Computed values

Q: What does PET-MAD-S 1.6+D3(BJ) (machine-learned potential) give for CaSb2F12 in P-1, no. 2?
A: The volume is 14.3 Å³ per atom.

Task: estimate the HSEsol result for the Sc4BBrCl4(010) surface in C2/m, no. 12 (3.6 Å film).
Answer: calculated band gap 0.91 eV

Task: estimate the N12 result for HfMnIr2Co2Al2 in P-4m2.
Answer: density of states within about 0.4 eV of the Fermi level 0.301 states/eV per atom, spin polarisation near the Fermi level 48.49 % and largest spin moment on one atom 3.054 μB

Task: estimate the HSE06 result for a gallium-on-nickel substitution (GaNi) in PtNiLa2O6 in C2/m, no. 12 (1 in 4) (remark: not the ground state).
Answer: calculated widest gap near the Fermi level 2.234 eV, net spin moment of the cell 5 μB and largest spin moment on one atom 1.710 μB

Task: estimate the SevenNet-0 (machine-learned potential) result for Fe2ZrHf5 in Cm, no. 8.
Answer: volume 19.6 Å³ per atom

Q: What does evGW0@r²SCAN give for a silicon-on-carbon substitution (SiC) in β-cadmium oxalate (25% Si)?
A: The calculated widest gap near the Fermi level is 5.622 eV and the calculated gap between filled and empty levels is 5.622 eV.

Q: What does WC give for YPtP in P-6m2?
A: The density of states within about 0.2 eV of the Fermi level is 0.394 states/eV per atom and the mean Fermi velocity is 5.324 10⁵ m/s.

Q: What does BLYP give for Hf substituting for Sc in wolframite-type ScNbO4 in P2/c (1 in 4)?
A: The net spin moment of the cell is 0.983 μB and the largest spin moment on one atom is 0.461 μB.

Task: estimate the optPBE-vdW result for Ti4Hf3N7 in R-3m, no. 166.
Answer: density of states within about 0.4 eV of the Fermi level 0.377 states/eV per atom

Q: What does r²SCAN-L give for the neutral chromium vacancy (VCr) in Ir3Cr in P63/mmc, no. 194 (24-atom cell) (remark: doubtful)?
A: The net spin moment of the cell is 1.52 μB.

Q: What does PBEsol give for the RhMnCaP2(100) surface in I-4m2, no. 119 (5.9 Å film) (remark: doubtful)?
A: The calculated band gap is 0.00 eV.

Task: estimate the PBEsol result for NbMo in Fd-3m (remark: without LO-TO splitting).
Answer: highest zone-center phonon 259 cm⁻¹